Computed values

crystal & symmetry & system & method & cell parameter a [Å] & c lattice constant [Å] & D_calc [g/cc] & avg. NN distance r_NN [Å] & smallest first-neighbour distance of cobalt [Å] & longest Co–neighbour distance in the first coordination sphere [Å] \\
\hline
Co2SiGe & P4/mmm & +1% uniaxial strain along [110] & DFT (PBEsol) & 4.010 & 2.805 & 8.048 & 2.447 & 2.447 & 2.447 \\